crystal & symmetry & system & functional & remark & result & observed \\
\hline
CsLuO$_{2}$ & P6$_{3}$/mmc & - & PBEsol0 & - & calculated smallest direct gap 5.070 eV & - \\
In$_{4}$BAs$_{3}$Sb$_{2}$ & Cm & - & DFT-r2SCAN & - & mean distance d$_{avg}$ of the 4 nearest atoms from the B site 2.289 angstrom & - \\
Ti3InB4 & Pmmm & on the lattice of Sc3InB4 & DFT-r2SCAN & - & electron-phonon coupling constant λ 0.345; electron mean free path (EMFP) at 300 K 5.315 nm & - \\
SrLaAg$_{2}$Bi$_{2}$ & P$\bar{3}$m1 & - & DFT-r2SCAN & - & average volume per atom 29.5 Å3/atom & - \\
RhPt$_{2}$Zn$_{4}$ & I4/mmm & - & DFT (LDA) & doubtful: it includes the strain energy of another functional's geometry & heat of formation -0.42 eV atom⁻¹ & - \\
Fr$_{2}$K$_{6}$Te$_{3}$Se & Fmm2 & - & DFT-PBEsol & - & softest optical mode frequency at q = 0 (negative if unstable) 26.43 cm-1; ⟨ε$_{∞}$⟩ 3.688; n$_{∞}$ (orientational average) 1.920 & - \\
AgY$_{2}$ & P4/mmm & on the lattice of MgY2 & DFT-PBEsol & - & density of states within about 0.2 eV of the Fermi energy 1.128 states/eV per atom; isotropically averaged Drude plasma energy 3.312 eV; free-carrier plasma energy in the ab plane 3.814 eV; Drude plasma frequency for light polarized along c 1.954 eV; ⟨ρλ⟩ (orientational average) 15.27 10⁻¹⁶ Ω m²; basal-plane resistivity scaling figure of merit (ρ$_{0λ}$) 11.62 10⁻¹⁶ Ω m² & - \\
Zr$_{2}$AgCd & P4/mmm & on the lattice of Zr2AgZn & DFT-HSE06 & doubtful & density of states within about 0.2 eV of the Fermi energy 0.912 states/eV per atom & - \\
ZrTa$_{2}$TiSi$_{2}$ & Cm & - & DFT-r2SCAN & - & electron-phonon coupling constant λ 0.376; electron mean free path (EMFP) at 300 K 5.078 nm & - \\
Mg$_{3}$ZnSe$_{4}$ & I$\bar{4}$2m & - & MS-B86bl & - & heat of formation -1.11 eV atom⁻¹ & - \\
rhombohedral aluminum carbide & - & -3% biaxial strain in the (10-10) plane & DFT-r2SCAN & - & a-axis length 3.351 angstrom; cell length c 24.18 angstrom; mass per unit volume 3.125 g cm⁻³; mean distance to the closest neighbouring atom 1.923 angstrom; shortest C–X distance (X in the first shell) 1.870 angstrom; largest C–ligand distance in the first coordination shell 2.202 angstrom & unstrained Al4C3 (D71, R-3m): density 2.95 g/cm³; unstrained Al4C3 (D7_1, R-3m): a = 3.32, c = 24.95 Å \\
InAl$_{3}$P$_{3}$Sb & P3m1 & - & DFT-HSE06 & - & calculated band gap 1.05 eV & - \\
GaAlAsSb & Pmm2 & -2.4% biaxial strain in the (001) plane & DFT-r2SCAN & - & largest Sb–ligand distance in the first coordination shell 2.618 angstrom; ε$_{zz}$ (z normal to the (001) plane) 2.109 % & - \\
AgBTeSe & I2$_{1}$2$_{1}$2$_{1}$ & - & r2SCAN+rVV10 & - & heat of formation 0.02 eV atom⁻¹ & - \\
CaCu$_{2}$P & I$\bar{4}$m2 & - & DFT-HSE06 & - & softest optical mode frequency at q = 0 (negative if unstable) 95.91 cm-1 & - \\
Cs$_{2}$Rb$_{2}$CdP$_{2}$ & R$\bar{3}$m & - & PET-MAD-S 1.6 (machine-learned potential) & - & single-crystal elastic constant C44 4.85 GPa; Poisson's ratio (Hill) 0.339; longitudinal sound velocity v$_{l}$ (polycrystalline) 2.517 km s⁻¹; transverse wave speed c$_{T}$ in a polycrystalline solid 1.241 km s⁻¹; Debye temperature from elastic constants 118.2 K & - \\